Simulation summary

At the optB88-vdW//rev-vdW-DF2 level, the transfer of one iodine atom from adsorbed Al(acac)I2 to the Al/Sc-terminated Al$_3$Sc(111) surface to form adsorbed Al(acac)I (acac: acetylacetonate) (remark: the same calculation in rev-vdW-DF2 missed its lab check) shows an energy barrier for the surface reaction from the adsorbed initial state of 0.16 eV and an apparent activation energy relative to the gas-phase reactant of -2.28 eV.
According to binary-encounter-Bethe (BEB) theory on Hartree-Fock orbitals with an ωB97M-V threshold, gaseous Al(tBu) (name: (tert-butyl)aluminium) (remark: not checked against measurements) has a Maxwell-averaged electron ionisation rate coefficient ⟨σv⟩ at T$_e$ = 2 eV of 1.3e-15 m³/s, a Maxwell-averaged electron ionisation rate coefficient ⟨σv⟩ at T$_e$ = 3 eV of 6.4e-15 m³/s, a Maxwell-averaged electron ionisation rate coefficient ⟨σv⟩ at T$_e$ = 5 eV of 3e-14 m³/s and a Maxwell-averaged electron ionisation rate coefficient ⟨σv⟩ at T$_e$ = 10 eV of 1.2e-13 m³/s.
According to DD-r2SCAN, Mn$_\text{Hf}$ in monoclinic HfO$_2$ (P2$_1$/c, monoclinic) (spin state with total moment 5 μB for defect charge +2 and 4 μB for defect charge +1) (remark: the spin is unsure; such values missed their lab check) has a vertical emission energy for radiative electron capture at charge state +2 of 4.67 eV.
At the ωB97M-V//ωB97X-D3(BJ) level, gaseous ZrCp(NMe2)2 (name: (cyclopentadienyl)bis(dimethylamido)zirconium) (remark: not checked against measurements) shows an ionization energy without geometry relaxation of 5.40 eV and an adiabatic ionisation energy of 5.26 eV.
According to scalar-relativistic ωB97M-V, an isolated pair of neutral B and Cs atoms (lowest electronic state found, classical scattering by the repulsive part of the potential, by centre-of-mass energy) (remark: not checked against measurements; the basis may hold a barely bound electron too tightly) has a diffusion cross section at 1000 eV of 0.741 Å² and a diffusion cross section at 3000 eV of 0.308 Å².
According to optB88-vdW//rev-vdW-DF2, the BH(a) → B(a) + H(a) dissociation step on the Ni(111) facet (remark: the same calculation in rev-vdW-DF2 missed its lab check) has an energy barrier for the surface reaction from the adsorbed initial state of 0.88 eV.
According to ωB97M-V//ωB97X-D3(BJ), gaseous Fe(PF3)3 (name: tris(trifluorophosphine)iron) (remark: a ground state's spin is unsure) has an anion energy change on optimisation from the neutral molecule's geometry of -0.26 eV.
At the scalar-relativistic r2SCAN level, an isolated C⁰–Sn⁰ atom pair (lowest-energy electronic state found) shows an energy of the highest occupied orbital at an internuclear distance of 1.6 Å of -5.95 eV and an energy of the highest occupied orbital at an internuclear distance of 1.8 Å of -5.41 eV.
At the DD-PBE0 level, nitrogen substituting for oxygen in amorphous InGaZnO$_4$ with a low density of 4.75 g/cm³ (O site with d(O–Ga) = 1.81 Å and d(O–In) = 2.05, 2.21 Å in the defect-free cell) (remark: a learned potential made the glass; not checked against measurements, and a related check on crystals missed; one site in one model; may include the glass's own relaxation) shows a (−1/+1) CTL below the CBM of 1.85 eV and a (−1/+1) CTL above the VBM of 2.47 eV.
According to optB88-vdW//r2SCAN+rVV10, the reaction SiCl4 → SiCl3* + Cl* on amorphous Al$_2$O$_3$ surface with an OH density of 7.2 nm⁻² (slab cell with a surface area of 1.11 nm²) (remark: r2SCAN+rVV10 missed its lab check on barriers; a higher saddle may lie on the way; includes a surface proton's move; one patch of a glass that a learned potential made; other bonds change too; the slab has a lower form) has an activation barrier from the adsorbed state of 0.23 eV.
According to r²SCAN, cleavage along a (111) plane decorated with Li interstitials in Si (Fd$\bar{3}$m, cubic) (Li at the cleaved surface after relaxation, Li areal density 1.95 nm⁻², i.e. 1 per 4 in-plane primitive cells, uncharged cell, interlayer spacing 2.36 Å at the cut) (remark: may depend on the slab's thickness; may be a surface state) has an ionization energy from the highest occupied level of the Li-containing surface of 3.51 eV.
According to RPBE + defect scattering theory, B$_\text{Si}$ in ZrSi$_2$ (Cmcm, orthorhombic) (Si (4c), 1NN: Si, 2.39 Å) (remark: not checked against measurements) has an average residual resistivity per at.% over crystal directions, dilute limit of 2.60 μΩ cm per at.%.
According to binary-encounter-Bethe (BEB) theory on Hartree-Fock orbitals with an ωB97M-V threshold, gaseous Zr(NMe2)4 (name: tetrakis(dimethylamido)zirconium (TDMAZ)) (remark: not checked against measurements; Hartree-Fock's electronic state may differ from DFT's) has a Maxwell-averaged electron ionisation rate coefficient ⟨σv⟩ at T$_e$ = 2 eV of 1.6e-15 m³/s, a Maxwell-averaged electron ionisation rate coefficient ⟨σv⟩ at T$_e$ = 3 eV of 9.4e-15 m³/s, a Maxwell-averaged electron ionisation rate coefficient ⟨σv⟩ at T$_e$ = 5 eV of 5.1e-14 m³/s and a Maxwell-averaged electron ionisation rate coefficient ⟨σv⟩ at T$_e$ = 10 eV of 2.5e-13 m³/s.
At the r2SCAN+rVV10 level, polar Pca2₁ ZrO$_2$ with cation-site fractions of 12.5% La and 12.5% Nb (fully relaxed, one Zr$_{24}$La$_4$Nb$_4$O$_{64}$ SQS, uniform switching through the tetragonal P4_2/nmc structure) (remark: the polar phase is strongly distorted) shows a volume per cation site (TS) of 35.34 Å3 and a theoretical band-gap energy (at the transition state) of 3.64 eV.
According to B3LYP-D4/C-PCM, the fourth transition state in the aqueous oxidation of the Ge-Si bond of Ge(OH)2F-SiH3 (a cluster model of SiGe) by H2O2 (3 further explicit waters, etchant at 1 mol/L, multistep oxidation; at this point: Ge-O forms, O-O breaks and 3 H transfers) has a Ge–Si(leaving group) distance of 6.360 Å, an imaginary frequency (absolute value) of 485 1/cm, a bond-forming Ge–O distance of 2.318 Å and an angle of the bond being formed to the leaving-group bond of 39 deg.
At the scalar-relativistic r2SCAN level, an isolated Na⁰–Sr⁰ atom pair (zero of energy at infinitely separated atoms, lowest electronic state obtained) (remark: not checked against measurements) shows a V(r = 1.1 Å) of 58.78 eV, a V(r = 1.2 Å) of 41.88 eV, a V(r = 1.3 Å) of 29.91 eV, a V(r = 1.4 Å) of 21.39 eV, a V(r = 1.5 Å) of 15.33 eV and a V(r = 1.6 Å) of 11.11 eV.
According to LAK, Li$_2$AgIn (F$\bar{4}$3m, cubic) (structure optimized with r2SCAN) has a ρ₀λ product (constant mean free path approximation) of 9.69 ×10⁻¹⁶ Ω m².
According to B2GP-PLYP-D3(BJ)//ωB97X-D3(BJ), the ionizing collision of an electron with a free MoSF$_3$ molecule producing MoF$_3$ + S⁺ + 2e (remark: not checked against measurements) has a thermochemical threshold at 0 K of 14.29 eV.
According to DD-r2SCAN + one-dimensional multiphonon theory with HSE06 coupling, Ni$_\text{Ga}$ in monoclinic Ga$_2$O$_3$ (at the Ga site with 6 O neighbors (average distance 2.00 Å), spin moment 1 μB in the 0 charge state and 2 μB in the -1 charge state) (remark: depends on where the coupling is taken; such values missed their lab check badly, and real capture can be far faster) has a direct multiphonon electron capture cross-section at 300 K, charge state 0 of 1.6e-24 cm².
According to HSE06, Zr$_\text{B}$ in Al$_7$BN$_8$ (Cm, monoclinic) (atomically ordered alloy) (remark: this method missed its lab check) has a maximum stable charge state, q$_{max}$ of 1 e.
At the r2SCAN+rVV10 level, Ge-substituted ZrO$_2$ (monoclinic, P21/c) with a Ge cation fraction of 6.25% (Zr$_{30}$Ge$_2$O$_{64}$ SQS supercell, one configuration, matched to the polar phase's (111) plane at +2% biaxial strain, own lowest-energy orientation) shows an average Bader charge of Ge of 2.51 e, an average Bader charge of Zr of 2.68 e and an average Bader charge of O of -1.33 e.
At the r²SCAN level, an N vacancy near the heterointerface of Al$_{0.25}$Ga$_{0.75}$N grown pseudomorphically on GaN(0001) (6.0 Å into Al$_{0.25}$Ga$_{0.75}$N from interface 1, the Ga-polarity (0001) surface of GaN adjoining Al$_{0.25}$Ga$_{0.75}$N, 1 Al + 3 Ga first neighbours) (remark: one site in one model; the same calculation in HSE06 missed its lab check) shows an effective Hubbard correlation energy U of the defect at charge +2 of -0.16 eV, an effective Hubbard correlation energy U of the defect at charge +1 of 2.60 eV and an effective Hubbard correlation energy U of the defect at charge 0 of 0.26 eV.
According to ωB97M-V//ωB97X-D3(BJ), the gas-phase ligand exchange MoF6 + Al(CH3)2Cl → MoClF5 + Al(CH3)2F (remark: not checked against measurements) has a 298 K reaction enthalpy of 11.4 kJ mol⁻¹, a reaction free energy ΔG at 100 °C and 1 bar of 5.2 kJ mol⁻¹, a reaction free energy ΔG at 200 °C and 1 bar of 3.6 kJ mol⁻¹, a reaction free energy ΔG at 300 °C and 1 bar of 2.0 kJ mol⁻¹ and a reaction free energy ΔG at 400 °C and 1 bar of 0.4 kJ mol⁻¹.
According to r2SCAN-D4//ωB97X-D3(BJ), the loss of NH$_3$ from Ni(CO)$_3$(NH$_3$) to give Ni(CO)$_3$ in the gas phase (remark: not checked against measurements) has a bond dissociation energy D_0 of 0.79 eV.